DFT results

With LAK on r2SCAN geometries, we obtain for an O atom (bonded to 3 In and 1 Ga; 3.10 Å from the defect) at interstitial H (charge -1; as a hydroxyl; nearest metals Ga at 2.3 Å, In at 2.7 Å, In at 2.8 Å, In at 2.9 Å and In at 3.1 Å) in amorphous In-Ga oxide (In:Ga = 3:1) (remark: such values missed their lab check; a learned potential made the glass; metals trap two of the electrons, and in HSE06 such forms are almost never as stable as charge +1; includes a lasting rearrangement of the glass; the sign means little, as η is near 1) a C_Q(¹⁷O) of 2.56 MHz.

With r²SCAN, we obtain for an O atom (bonded to 2 Ga and 1 Zn; to 2 Ga and 2 Zn without the defect; 3.75 Å from the defect) at an O vacancy holding one H (charge -1; as H on metal; the missing O was bonded to 2 Ga and 1 Zn; nearest metals Ga at 1.7 Å, Zn at 2.0 Å, Ga at 2.5 Å, Zn at 3.0 Å and Ga at 3.1 Å) in a-GaZnO (Ga:Zn = 2:1) (remark: such values missed their lab check; a learned potential made the glass; metals trap two of the electrons) a C_Q(¹⁷O) of 3.58 MHz and a quadrupolar asymmetry parameter η_Q of 0.58.

Calculations on an O atom (bonded to 2 In and 1 Ga at 1.85 to 2.36 Å) in a-InGaO (In:Ga = 1:5) (quenched structure 8, no defects) with HSE06 on r2SCAN geometries (remark: such values missed their lab check; a learned potential made the glass) yield a C_Q(¹⁷O) of 4.81 MHz.

With HSE06 on r2SCAN geometries, we obtain for an O atom (bonded to 2 In and 2 Zn at 1.95 to 2.31 Å) in a-InZnO (In:Zn = 1:2) (quenched structure 3, no defects) (remark: such values missed their lab check; a learned potential made the glass) a C_Q(¹⁷O) of 2.66 MHz.

With r²SCAN, we obtain for an O atom (bonded to 1 Ga and 2 Zn; 2.64 Å from the defect) at an O vacancy (charge 0; the missing O was bonded to 2 Ga and 1 Zn; nearest metals Zn at 1.4 Å, Ga at 1.7 Å, Ga at 3.0 Å, Ga at 3.1 Å and Ga at 3.4 Å) in a-GaZnO (Ga:Zn = 1:1) (remark: such values missed their lab check; a learned potential made the glass) a C_Q(¹⁷O) of 4.53 MHz and a quadrupolar asymmetry parameter η_Q of 0.28.

Calculations on an O atom (bonded to 3 Ga; 2.56 Å from the defect) at an O vacancy holding two H (charge 0; as two H on metals; the missing O was bonded to 2 Ga and 1 Zn; nearest metals Ga at 1.8 Å, Ga at 2.4 Å, Zn at 2.6 Å, Ga at 3.0 Å and Ga at 3.6 Å) in amorphous In-Ga-Zn oxide (In:Ga:Zn = 1:4:1) with HSE06 on r2SCAN geometries (remark: such values missed their lab check; a learned potential made the glass; includes a lasting rearrangement of the glass) yield a C_Q(¹⁷O) of 4.68 MHz.

With HSE06 on r2SCAN geometries, we obtain for an O atom (bonded to 1 In and 2 Ga; 2.80 Å from the defect) at an O vacancy (charge 0; the missing O was bonded to 1 Ga and 3 Zn; nearest metals Ga at 1.4 Å, Zn at 1.7 Å, Zn at 1.7 Å, Zn at 2.3 Å and Zn at 3.3 Å) in amorphous In-Ga-Zn-O (In:Ga:Zn = 1:1:2) (remark: such values missed their lab check; a learned potential made the glass) a C_Q(¹⁷O) of 6.03 MHz.

With LAK on r2SCAN geometries, we obtain for an O atom (bonded to 3 In; 2.69 Å from the defect) at an O vacancy holding one H (charge +1; as H on metal; the missing O was bonded to 4 In; nearest metals In at 2.2 Å, In at 2.3 Å, In at 2.3 Å, In at 2.6 Å and In at 3.9 Å) in glassy In2O3 (remark: such values missed their lab check; a learned potential made the glass) a C_Q(¹⁷O) of -2.38 MHz.

With LAK on r2SCAN geometries, we obtain for an O atom (neighbours Zn at 1.97 Å (which has 4 O), Zn at 1.98 Å (4 O), Zn at 1.99 Å (4 O), In at 2.10 Å (5 O); 3.58 Å from the defect) at an O vacancy (charge +2; the missing O was bonded to 1 In and 2 Zn; nearest metals In at 2.1 Å, Zn at 2.3 Å, Zn at 2.4 Å, Zn at 3.1 Å and Zn at 3.1 Å) in a-InZnO (In:Zn = 1:5) (remark: such values missed their lab check; a learned potential made the glass) a C_Q(¹⁷O) of 2.00 MHz and a quadrupolar asymmetry parameter η_Q of 0.70.

With r²SCAN, we obtain for an O atom (bonded to 2 In and 1 Ga at 1.83 to 2.19 Å) in a-InGaO (In:Ga = 2:1) (quenched structure 3, no defects) (remark: such values missed their lab check; a learned potential made the glass) a C_Q(¹⁷O) of 5.31 MHz and a quadrupolar asymmetry parameter η_Q of 0.38.

With r²SCAN, we obtain for an O atom (bonded to 2 In and 2 Ga at 1.90 to 2.27 Å) in amorphous In-Ga-Zn-O (In:Ga:Zn = 3:2:1) (quenched structure 3, no defects) (remark: such values missed their lab check; a learned potential made the glass; the sign means little, as η is near 1) a C_Q(¹⁷O) of 3.12 MHz and a quadrupolar asymmetry parameter η_Q of 0.91.

Calculations on an O atom (bonded to 3 Ga; 2.48 Å from the defect) at an O vacancy holding two H (charge +2; as one H on metal and a hydroxyl; the missing O was bonded to 2 In and 2 Ga; nearest metals Ga at 2.0 Å, In at 2.3 Å, Ga at 2.3 Å, In at 3.0 Å and In at 3.3 Å) in amorphous In-Ga oxide (In:Ga = 1:1) with HSE06 on r2SCAN geometries (remark: such values missed their lab check; a learned potential made the glass) yield a C_Q(¹⁷O) of 6.13 MHz.

With r²SCAN, we obtain for an O atom (bonded to 2 Ga and 1 Zn; 3.71 Å from the defect) at interstitial H (charge +1; as a hydroxyl; nearest metals Ga at 2.3 Å, Ga at 2.6 Å, In at 2.7 Å, Ga at 2.8 Å and In at 3.0 Å) in amorphous In-Ga-Zn-O (In:Ga:Zn = 1:2:1) (remark: such values missed their lab check; a learned potential made the glass) a C_Q(¹⁷O) of 5.34 MHz and a quadrupolar asymmetry parameter η_Q of 0.81.

With r²SCAN, we obtain for an O atom (bonded to 2 In and 2 Zn; 2.83 Å from the defect) at an O vacancy (charge +2; the missing O was bonded to 2 In and 1 Zn; nearest metals Zn at 2.3 Å, In at 2.3 Å, In at 2.8 Å, In at 3.1 Å and In at 3.2 Å) in amorphous In-Ga-Zn-O (In:Ga:Zn = 2:1:3) (remark: such values missed their lab check; a learned potential made the glass) a C_Q(¹⁷O) of 4.06 MHz and a quadrupolar asymmetry parameter η_Q of 0.61.

Calculations on an O atom (bonded to 3 Ga; 3.36 Å from the defect) at interstitial H (charge -1; as a hydroxyl; nearest metals Zn at 2.3 Å, Ga at 2.3 Å, Ga at 2.4 Å, Ga at 2.7 Å and Ga at 3.0 Å) in amorphous Ga-Zn oxide (Ga:Zn = 5:1) with HSE06 on r2SCAN geometries (remark: such values missed their lab check; a learned potential made the glass; metals trap two of the electrons; includes a lasting rearrangement of the glass) yield a C_Q(¹⁷O) of 5.82 MHz.

Calculations on an O atom (bonded to 3 Ga and 1 Zn; to 1 In and 3 Ga without the defect; 2.65 Å from the defect) at interstitial H (charge -1; as H on metal; nearest metals Ga at 1.6 Å, In at 1.9 Å, Ga at 2.9 Å, In at 3.3 Å and Ga at 3.4 Å) in amorphous In-Ga-Zn-O (In:Ga:Zn = 2:3:1) with r²SCAN (remark: such values missed their lab check; a learned potential made the glass; usually not the lowest form at this charge; includes a lasting rearrangement of the glass; the sign means little, as η is near 1) yield a C_Q(¹⁷O) of -2.68 MHz and a quadrupolar asymmetry parameter η_Q of 0.99.

With LAK on r2SCAN geometries, we obtain for an O atom (bonded to 1 In and 3 Zn; 3.37 Å from the defect) at an O vacancy (charge +2; the missing O was bonded to 4 Zn; nearest metals Zn at 1.9 Å, Zn at 2.1 Å, Zn at 2.4 Å, Zn at 2.9 Å and Zn at 2.9 Å) in amorphous In-Zn oxide (In:Zn = 1:3) (remark: such values missed their lab check; a learned potential made the glass) a C_Q(¹⁷O) of -2.80 MHz.

With r²SCAN, we obtain for an O atom (bonded to 2 In, 1 Ga and 1 Zn at 1.87 to 2.55 Å) in amorphous In-Ga-Zn oxide (In:Ga:Zn = 10:1:1) (defect-free, quenched sample 7) (remark: such values missed their lab check; a learned potential made the glass) a C_Q(¹⁷O) of -1.62 MHz and a quadrupolar asymmetry parameter η_Q of 0.33.

Calculations on an O atom (bonded to 3 In and 1 Zn; 2.67 Å from the defect) at an O vacancy holding two H (charge +2; as one H on metal and a hydroxyl; the missing O was bonded to 4 In; nearest metals In at 1.9 Å, In at 2.0 Å, In at 2.4 Å, In at 2.6 Å and In at 3.3 Å) in a-InZnO (In:Zn = 2:1) with r²SCAN (remark: such values missed their lab check; a learned potential made the glass; includes a lasting rearrangement of the glass; the sign means little, as η is near 1) yield a C_Q(¹⁷O) of 2.42 MHz and a quadrupolar asymmetry parameter η_Q of 0.98.

Calculations on an O atom (bonded to 1 Ga and 3 Zn; 2.44 Å from the defect) at an O vacancy with one H 3.5 Å away (charge -1; as H on metal; the missing O was bonded to 3 In and 1 Zn; the metals nearest to the vacant site are Zn at 1.5 Å, Zn at 1.7 Å, Zn at 1.8 Å, Zn at 2.4 Å and Zn at 3.2 Å) in glassy InGaZnO4 with LAK on r2SCAN geometries (remark: such values missed their lab check; a learned potential made the glass; metals trap two of the electrons, and in HSE06 such forms are almost never as stable as charge +1; includes a lasting rearrangement of the glass) yield a C_Q(¹⁷O) of 3.23 MHz.

With r²SCAN, we obtain for an O atom (bonded to 3 In and 1 Zn; 3.88 Å from the defect) at an O vacancy holding one H (charge -1; as H on metal; the missing O was bonded to 3 In and 1 Zn; nearest metals In at 1.8 Å, In at 2.1 Å, Zn at 2.2 Å, In at 2.3 Å and Ga at 3.2 Å) in amorphous In-Ga-Zn-O (In:Ga:Zn = 2:1:1) (remark: such values missed their lab check; a learned potential made the glass; it may ionize in a larger cell; metals trap two of the electrons, and in HSE06 such forms are almost never as stable as charge +1) a C_Q(¹⁷O) of 3.38 MHz and a quadrupolar asymmetry parameter η_Q of 0.14.

With LAK on r2SCAN geometries, we obtain for an O atom (bonded to 3 In and 1 Zn; 3.05 Å from the defect) at an O vacancy holding two H (charge +2; as one H on metal and a hydroxyl; the missing O was bonded to 2 In, 1 Ga and 1 Zn; nearest metals In at 2.2 Å, Zn at 2.2 Å, In at 2.3 Å, Ga at 2.3 Å and In at 3.4 Å) in amorphous In-Ga-Zn-O (In:Ga:Zn = 5:1:3) (remark: such values missed their lab check; a learned potential made the glass) a C_Q(¹⁷O) of -3.16 MHz.

With LAK on r2SCAN geometries, we obtain for an O atom (bonded to 3 Ga; 2.64 Å from the defect) at an O vacancy with one H 3.0 Å away (charge -1; as H on metal; the missing O was bonded to 3 Ga; the metals nearest to the vacant site are Ga at 1.5 Å, Ga at 1.8 Å, Ga at 2.3 Å, Ga at 3.2 Å and Ga at 3.5 Å) in amorphous Ga2O3 (remark: such values missed their lab check; a learned potential made the glass; metals trap two of the electrons) a C_Q(¹⁷O) of 4.93 MHz.

Calculations on an O atom (bonded to 3 In and 1 Zn at 1.97 to 2.25 Å) in amorphous In-Ga-Zn-O (In:Ga:Zn = 3:1:1) (quenched structure 5, no defects) with r²SCAN (remark: such values missed their lab check; a learned potential made the glass) yield a C_Q(¹⁷O) of 1.55 MHz and a quadrupolar asymmetry parameter η_Q of 0.75.